Simulation summary

According to r²SCAN, RbTaF$_{6}$ (rubidium hexafluorotantalate) [R$\bar{3}$] has a mean atomic volume of 16.2 Å³/atom. According to r²SCAN, Li$_{2}$HF [R$\bar{3}$m] has a mean atomic volume of 8.0 Å³/atom.